{"formula": "GaN (P63mc) with Si on 2.08% of the N sites (9.2×10²⁰ cm⁻³)", "case": "periodic array of neutral dopants, at the undoped r2SCAN lattice, no spin-orbit coupling", "xc": "DFT-r2SCAN", "remark": "not checked against measurements", "net magnetic moment per dopant [μ_B]": 1, "on-site magnetic moment of silicon [μ_B]": 0.18, "magnetic moment on the nearest neighbors of Si [μ_B]": 0.15}
{"formula": "RuH(PF2)2(PF3)2* → Ru(PF2)2(PF3)2* + H* on Ru(0001)", "xc": "harmonic transition-state theory on r²SCAN+rVV10//rev-vdW-DF2", "remark": "the same calculation in rev-vdW-DF2 missed its lab check on barriers; a bond is so stretched that an adsorbate may be little more than its pieces", "log10 of the forward rate coefficient in s⁻¹ at 200 °C": 12.9, "log10 of the forward rate coefficient in s⁻¹ at 300 °C": 12.9, "log10 of the forward rate coefficient in s⁻¹ at 400 °C": 12.9}
{"formula": "Pd2Al3", "sg": "P-3m1", "case": "interstitial O", "xc": "DFT-r2SCAN", "remark": "not checked against measurements", "formation energy relative to the most stable O site in the extreme Pd-rich limit, where a native defect has zero formation energy [eV]": 0.36, "formation energy relative to the most stable O site in the extreme Al-rich limit, where a native defect has zero formation energy [eV]": 1.41, "ΔEf relative to the most stable O site (midpoint chemical potentials) [eV]": 0.88}
{"formula": "HCOOH adsorbed on amorphous SiO2 with 4.1 F per nm²", "case": "coverage 0.69 per nm², intact", "xc": "RPBE-D3//r²SCAN+rVV10", "remark": "not checked against measurements; one small patch, and a learned potential made the glass; the surface is metastable, as it has a lower form", "energy of adsorption, negative when adsorption is favorable [eV]": -0.24}
{"formula": "SrRuO3/t-PbTiO3 (P4mm)/SrRuO3 (001) junction with SrO-terminated electrodes at zero bias (short circuit)", "case": "17 cation planes thick, ending in TiO2, cubic perovskite SrRuO3 strained to fit the film, abrupt single-domain model, planes counted from the interface that the polarization points away from", "xc": "r²SCAN+rVV10", "remark": "not checked against measurements", "out-of-plane polar offset Δz(cation–anion) at cation plane 7 [Å]": 0.17, "out-of-plane polar offset Δz(cation–anion) at cation plane 8 [Å]": 0.19, "out-of-plane polar offset Δz(cation–anion) at cation plane 9 [Å]": 0.17, "out-of-plane polar offset Δz(cation–anion) at cation plane 10 [Å]": 0.19, "out-of-plane polar offset Δz(cation–anion) at cation plane 11 [Å]": 0.17, "out-of-plane polar offset Δz(cation–anion) at cation plane 12 [Å]": 0.19}
{"formula": "gas-phase reaction Mo(NEtMe)6 → Mo(NHMe)(NEtMe)5 + C2H4", "xc": "transition-state theory on ωB97M-V//PBE0-D3(BJ)", "remark": "not checked against measurements; spin-contaminated", "log10[k∞(200 °C)/s⁻¹]": -15.8, "log10[k∞(300 °C)/s⁻¹]": -10.6, "log10[k∞(400 °C)/s⁻¹]": -7.0}
{"formula": "β-phase ZrF4(100)", "case": "reaction ZrI* + 3 F* → Zr vacancy + ZrF3I(g) at a top Zr atom (originally bonded to 6 F), 1.54 nm² surface cell", "xc": "rev-vdW-DF2//r²SCAN+rVV10", "remark": "not checked against measurements", "desorption energy of the volatile etch product [eV]": 2.52}
{"formula": "amorphous In-Ga-Zn oxide (In:Ga:Zn = 4:1:1)", "case": "O atom (bonded to 3 In at 2.01 to 2.14 Å), defect-free, quenched sample 3", "xc": "HSE06 on r²SCAN geometries", "remark": "such values missed their lab check; a learned potential made the glass", "¹⁷O QCC (C_Q) [MHz]": 5.75}
{"formula": "hydroxylated m-HfO2(-111) with 2.3 terminal OH, 2.3 bridging OH and 2.3 adsorbed H2O per nm²", "case": "band of the free O-H stretch of hydrogen-bonded OH2 bonded to Hf (3 modes per cell), cell area 1.3 nm²", "xc": "rev-vdW-DF2", "mean length of the bonds involved in the stretch [Å]": 0.979}
{"formula": "gas-phase reaction Te(vinyl)2 → Te(vinyl) + vinyl", "xc": "a collision-limit estimate on PBE0-D3(BJ)", "remark": "not checked against measurements", "log10 of an upper bound on the high-pressure rate constant in s⁻¹ at 200 °C": -9.3, "log10 of an upper bound on the high-pressure rate constant in s⁻¹ at 300 °C": -4.4, "log10 of an upper bound on the high-pressure rate constant in s⁻¹ at 400 °C": -1.0}
{"formula": "β-phase Si3N4(0001) covered by 6.0 OH and 6.0 NH per nm²", "case": "reaction O-H* + Ru(EtCp)2 → O-Ru(EtCp)* + EtCpH (Ru(EtCp)2 = bis(ethylcyclopentadienyl)ruthenium) at a full inhibitor layer of bis(dimethylamino)dimethylsilane (bound by SiMe2(NMe2)2 + H* → SiC4H12N* + C2H7N; 2.0 per nm²), 1.50 nm² supercell", "xc": "rev-vdW-DF2//r²SCAN+rVV10", "remark": "not checked against measurements; from a constrained structure, not a true saddle; the slab has a lower form", "apparent barrier (transition state vs. separated reactants) [eV]": 3.69, "activation barrier from the adsorbed state [eV]": 4.22, "ΔETS, inhibited minus uninhibited surface, each at its best site [eV]": 2.84}
{"formula": "bare (010) surface of NiSi (space group Pnma, b < a and b < c)", "case": "F atom (bonded to Si of the surface) of reacted SiF4 (split into F3Si (on Si) and F (on Si)), θ = 0.89 nm⁻²", "xc": "r²SCAN ΔSCF on r²SCAN+rVV10 geometries", "remark": "its lab check passed, but had no case like this; the thin slab distorts; the surface is metastable, as it has a lower form; other products may be lower", "binding energy of the F 1s photoemission line (zero at the Fermi level, calibrated using one measured line) [eV]": 685.07}
{"formula": "polar orthorhombic (Pca21) Hf0.5Zr0.5O2 with Ce on 6.25% of the cation sites", "case": "(111) film at +3% biaxial strain, one quasi-random Hf15Zr15Ce2O64 cell, single domain, axis 1 the long one and 3 along the polarization as counted from fluorite", "xc": "DFT (LDA)", "remark": "not checked against measurements", "piezoelectric strain coefficient d33,f of a clamped thin film, normal to the film plane [pm/V]": 0.47}
{"formula": "gas-phase reaction Cd(NEt2)2 → Cd(NHEt)(NEt2) + C2H4", "xc": "ωB97M-V//PBE0-D3(BJ)", "remark": "not checked against measurements; a lower saddle may have been missed", "ΔH^‡(298 K), single step [kJ mol⁻¹]": 254.0, "activation Gibbs energy ΔG‡ at 298 K and 1 bar for a single step [kJ mol⁻¹]": 254, "activation Gibbs energy ΔG‡ at 500 K and 1 bar for a single step [kJ mol⁻¹]": 254, "activation Gibbs energy ΔG‡ at 700 K and 1 bar for a single step [kJ mol⁻¹]": 254}
{"formula": "the gas-phase dissociative ionization e⁻ + AlEt2Cl → AlEtCl⁺ + C2H5 + 2 e⁻", "xc": "CCSD(T)//ωB97X-D3(BJ)", "remark": "not checked against measurements", "0 K thermochemical limit for the reaction [eV]": 10.15}
{"formula": "Sn at the fcc Rh Σ5 (210)[001] symmetric tilt GB", "case": "replacing Rh at the most open boundary site, coverage of one solute atom per 0.81 nm²", "xc": "DFT-r2SCAN", "remark": "this method missed its lab check", "segregation energy relative to a substitutional site in bulk Rh (negative = favorable segregation) [eV]": -0.60}
{"formula": "threefold-coordinated Si atom bonded to two N and one O, close to the Si4O5N2/Si(001) interface", "case": "4.1 Å into the amorphous Si4O5N2 from interface 1, total charge 0, reaction: Si-H → bare Si + H on a nearby anion", "xc": "HISS", "remark": "one path at one site in one model; an end point may not be fully relaxed; more than one step, with one saddle converged; the path dips below its start; not checked against measurements", "activation energy of the forward reaction [eV]": 2.00}
{"formula": "2H-WSe2 (P63/mmc) with As on 1.56% of the Se sites (5.0×10²⁰ cm⁻³)", "case": "bulk layered crystal, periodic array of neutral dopants, at the undoped r2SCAN+rVV10 lattice, no spin-orbit coupling", "xc": "LAK on r²SCAN+rVV10 geometries", "remark": "the same calculation in HSE06 missed its lab check; the sampled k-points may miss some valleys", "optical effective mass of the valence-band holes [m_0]": 0.882, "ħω_p [eV]": 0.888}
{"formula": "polar orthorhombic (Pca21) HfO2 with Y on 6.25% of the cation sites and compensating vacancies on 1.56% of the O sites", "case": "(111) film at 0% biaxial strain, one quasi-random Hf30Y2O63 cell, single domain, axis 1 the long one and 3 along the polarization as counted from fluorite", "xc": "DFT-r2SCAN", "remark": "not checked against measurements", "piezoelectric strain coefficient d33,f of a clamped thin film, normal to the film plane [pm/V]": -1.91}
{"formula": "the gas-phase reaction Cr(CO)5(py) → Cr(CO)4(py) + CO", "case": "py: pyridine", "xc": "a collision-limit estimate on PBE0-D3(BJ)", "remark": "not checked against measurements", "log10 of an upper bound on the high-pressure rate constant in s⁻¹ at 200 °C": 1.2, "log10 of an upper bound on the high-pressure rate constant in s⁻¹ at 300 °C": 4.3, "log10 of an upper bound on the high-pressure rate constant in s⁻¹ at 400 °C": 6.5}
{"formula": "Si-terminated tetragonal WSi2(112) surface with one Si atom at 4.4 Å depth replaced by H", "case": "H sits at the side of the vacancy, whose formation is included", "xc": "rev-vdW-DF2", "H height above the topmost atoms of the clean surface [Å]": -4.05, "off-center displacement of H [Å]": 0.86, "nearest-neighbor H–W distance [Å]": 1.78, "partial charge on H from Bader analysis [e]": -0.27, "largest shift in a host atom's position [Å]": 0.35}
{"formula": "amorphous In-Ga-Zn oxide (In:Ga:Zn = 5:1:6)", "case": "Zn atom (bonded to 4 O; to 5 O without the defect; 3.80 Å from the defect) at an O vacancy holding one H (charge +1; as H on metal; the missing O was bonded to 1 In, 1 Ga and 1 Zn; nearest metals Zn at 1.8 Å, Ga at 2.0 Å, In at 2.7 Å, Zn at 3.3 Å and Zn at 3.4 Å)", "xc": "DFT-r2SCAN", "remark": "not checked against measurements; a learned potential made the glass; without the cell's charged background, about 0.2 eV higher per unit of positive charge; with the core hole its sign may differ", "initial-state Zn 1s core-level shift (CLS) from the mean Zn binding energy in the defect-free film [eV]": 0.21, "Zn 1s binding energy shift without final-state effects, relative to the same atom in the absence of the defect [eV]": 0.26}
{"formula": "reaction Ti(N(CH3)2)4* → Ti(N(CH3)2)3* + N(CH3)2* on Si-terminated C54-TiSi2(111) precovered with 8.8 Cl per nm²", "case": "surface cell area 1.82 nm²", "xc": "harmonic transition-state theory on optB88-vdW//rev-vdW-DF2", "remark": "the same calculation in rev-vdW-DF2 missed its lab check on clean surfaces' barriers; the surface itself rearranges; an adsorbed state may be short-lived; only a state on top of the layer, and a chemisorbed one may have been missed; the layer rearranges into a higher form than its reference, and a lower one may exist; may include a further rebuilding of the surface; only an estimate, as no saddle converged; may be too fast, as any rise to the separated fragments isn't counted", "log10 of the forward rate coefficient in s⁻¹ at 200 °C": 1.2, "log10 of the forward rate coefficient in s⁻¹ at 300 °C": 2.5, "log10 of the forward rate coefficient in s⁻¹ at 400 °C": 3.5}
{"formula": "GaN (P63mc) with O on 2.08% of the N sites (9.2×10²⁰ cm⁻³)", "case": "periodic array of neutral dopants, at the undoped r2SCAN lattice, no spin-orbit coupling", "xc": "TASK on r²SCAN geometries", "remark": "not checked against measurements", "rigid-band EF − E_CBM of the pure host at equal electron concentration [eV]": 1.155, "N(EF) of the undoped host with rigid bands filled to the same electron concentration [per eV per cm³]": 1.6e+21}
{"formula": "gaseous AlOCl2", "case": "name: dichlorooxoaluminium", "xc": "PBE0-D3(BJ)//ωB97X-D3(BJ)", "remark": "not checked against measurements", "IE_v [eV]": 11.62, "adiabatic IE with rearrangement upon ionization [eV]": 10.27, "vertical first electron affinity [eV]": 2.95, "EA_ad [eV]": 3.45, "vertical detachment energy of the anion [eV]": 3.93}
{"formula": "tetragonal (P42/nmc) ZrO2 with In on 6.25% of the cation sites and compensating vacancies on 1.56% of the O sites", "case": "clamped to the polar phase's (111) plane at +2% biaxial strain, in its own lowest orientation, one quasi-random Zr30In2O63 cell", "xc": "DFT-r2SCAN", "remark": "not checked against measurements; the tetragonal cell is distorted, and is tetragonal only on average", "ε∞ (mean)": 4.95}
{"formula": "Si", "case": "substitutional Sc, charge 0, spin 1/2, about Cs symmetry, nucleus: Si with 4 Si at 2.35 to 2.36 Å, 7.19 Å from the atom with the most spin", "xc": "PBEsol on HSE06 geometries", "remark": "sensitive to the k-mesh", "Voronoi spin population of the atom [electrons]": 0.009}
{"formula": "substitutional N on the O site in amorphous In-Zn-O (In:Zn = 1:5)", "case": "charge -1, as a nitride ion, with N bonded to Zn at 1.87 Å, Zn at 1.87 Å, Zn at 1.88 Å, In at 2.19 Å", "xc": "DFT-r2SCAN", "remark": "a learned potential made the glass", "highest harmonic frequency from a partial Hessian of the defect atoms only [cm^-1]": 700, "QTAIM charge of that N atom [e]": -1.50}
{"formula": "a Si dangling bond (backed by two O and one Si) with added F near the interface of SiO2 on Si(111)", "case": "1.4 Å into the amorphous SiO2 from interface 1", "xc": "DFT-HSE06", "remark": "one site in one model; the site was built around H, so may be tight; a lower structure may be missing; not checked against measurements", "passivation reaction energy ΔEr (products minus reactants, F2 molecules as the atom reservoir, EF at mid-gap of Si) [eV]": -5.75, "passivation energy with HF, releasing 1/2 H2 (negative if exothermic, Fermi level at Si midgap) [eV]": -2.84}
{"formula": "orthorhombic Hf0.5Zr0.5O2(100) on amorphous SiO2", "case": "O atom (bonded to 3 Si at 1.75 to 1.82 Å; 4.5 Å from the defect's centre; 5.1 Å into the amorphous SiO2 from the interface) at an O vacancy (charge +2; 3.3 Å into the amorphous SiO2 from the interface) in a stack", "xc": "HSE06 ΔSCF", "remark": "atoms' shifts narrowly missed their lab check; one small model of the interface; the alloy is an ordered stand-in; includes this model's interface dipole", "core-level O 1s binding-energy shift (relative to the mean line inside the orthorhombic Hf0.5Zr0.5O2 without the defect) [eV]": 5.01}
{"formula": "wurtzite AlN with Zn on 16.7% of the cation sites and Zr on 16.7% of the cation sites", "case": "(0001) film at -3% biaxial strain, one quasi-random Al32Zn8Zr8N48 cell", "xc": "r²SCAN+rVV10", "average effective coordination number of Al": 4.0, "mean bond distance of Al to its bonded neighbours [Å]": 1.876, "average effective coordination number of Zn": 3.9, "mean bond distance of Zn to its bonded neighbours [Å]": 2.010, "average effective coordination number of Zr": 3.9, "mean bond distance of Zr to its bonded neighbours [Å]": 2.042}
{"formula": "gaseous B(SH)", "case": "name: (sulfanyl)boron", "xc": "ωB97X-D3(BJ)", "harmonic frequency ω_1 (of 3 modes, lowest first) [cm^-1]": 580, "harmonic frequency ω_2 (of 3 modes, lowest first) [cm^-1]": 809, "harmonic frequency ω_3 (of 3 modes, lowest first) [cm^-1]": 2699}